DFT results

With r²SCAN+rVV10, we obtain for Mo2S3Se3Ti [#146] (lattice parameters set to Zr2TiS3Se3 values) a frequency of the lowest Γ-point optical mode (negative values denote imaginary frequencies) of -40.83 cm-1. With PET-OMAD-S+D3(BJ) (machine-learned potential), we obtain for Li2ZnBrCl3 [Cm] a mean atomic volume of 22 A^3/atom. Calculations on the strontium magnesium sulfide SrMg3S4 [#65] with M06 yield a calculated VBM–CBM gap of 4.1 eV. Calculations on the mercury fluoride HgF [#139] with rVV10 (remark: without LO-TO splitting) yield a highest-frequency Γ mode without LO–TO splitting of 315 cm-1.